With r²SCAN, we obtain for CoSi2 (Fm-3m) (fluorite structure, (110)[1-10] shear, other stress components relaxed) (remark: past the first instability in r2SCAN) a lowest Christoffel eigenvalue ρv² over all propagation directions at 21% shear strain of -2.0 GPa, a lowest Christoffel eigenvalue ρv² over all propagation directions at 31.5% shear strain of -40.3 GPa and a lowest Christoffel eigenvalue ρv² over all propagation directions at 49% shear strain of -8.6 GPa.
With r²SCAN, we obtain for HfB2 (P6/mmm) (AlB2 structure, under uniaxial tensile stress along [2-1-10]) a smallest Christoffel matrix eigenvalue ρv² over all directions at 7.5% tensile strain of 153.4 GPa and a smallest Christoffel matrix eigenvalue ρv² over all directions at 10% tensile strain of 74.6 GPa.
Calculations on SnAg3 (Pmmn) (D0a, cell axes b < c < a, [100] uniaxial tensile loading, transverse and shear stresses relaxed) with r²SCAN yield a smallest Christoffel matrix eigenvalue ρv² over all directions at 8.8% tensile strain of 4.4 GPa.
Calculations on Al3Ta (I4/mmm) (D0₂₂ type, (001)[010] shear under 2 GPa hydrostatic tension held fixed, remaining stresses relaxed, stress and strain referred to the hydrostatically stretched state) with r²SCAN (remark: past the first instability in r2SCAN) yield a lowest Christoffel eigenvalue ρv² over all propagation directions at 21% shear strain of 18.7 GPa and a lowest Christoffel eigenvalue ρv² over all propagation directions at 24.5% shear strain of 9.8 GPa.
With r²SCAN, we obtain for ScAl3 (Pm-3m) (L12 phase, under P = 4 GPa, tensile loading along [100], remaining stress components relaxed, stress and strain referred to the hydrostatically compressed state) (remark: past the first instability in r2SCAN) a smallest Christoffel matrix eigenvalue ρv² over all directions at 15% tensile strain of 0.5 GPa and a smallest Christoffel matrix eigenvalue ρv² over all directions at 25% tensile strain of 4.6 GPa.
Calculations on TaN (P-62m) (ε polymorph, slip plane (01-10), shear direction [2-1-10], all other stresses zero) with r²SCAN yield a lowest Christoffel eigenvalue ρv² over all propagation directions at 24.5% shear strain of 18.9 GPa.
Calculations on BeSe (F-43m) (pure shear stress on the (111) plane in the [-1-12] direction) with r²SCAN yield a lowest Christoffel eigenvalue ρv² over all propagation directions at 28% shear strain of 6.6 GPa.
With r²SCAN, we obtain for NbLiO3 (R3c) (LiNbO3 structure, (11-20) biaxial tension, equal in-plane strains, zero out-of-plane normal stress) (remark: past the first instability in r2SCAN) a stiffness of the softest long-wavelength acoustic mode at 8% biaxial strain of -20.0 GPa and a stiffness of the softest long-wavelength acoustic mode at 12% biaxial strain of -87.2 GPa.
Calculations on TiO2 (I41/amd) (anatase, (010)[100] shear, remaining stresses relaxed to zero) with r²SCAN yield a lowest Christoffel eigenvalue ρv² over all propagation directions at 14% shear strain of 34.8 GPa.
Calculations on Al3V (I4/mmm) (D0₂₂, uniaxial tension along [001], other stresses relaxed) with r²SCAN (remark: run without spin, though a magnetic state lies lower at the highest stress) yield a smallest Christoffel matrix eigenvalue ρv² over all directions at 12.5% tensile strain of 29.2 GPa and a smallest Christoffel matrix eigenvalue ρv² over all directions at 15% tensile strain of 18.2 GPa.
With r²SCAN, we obtain for Al3Nb (I4/mmm) (D0₂₂, equal biaxial tensile strain within the (100) plane, zero stress along the plane normal) (remark: past the first instability in r2SCAN) a stiffness of the softest long-wavelength acoustic mode at 10% biaxial strain of 25.0 GPa.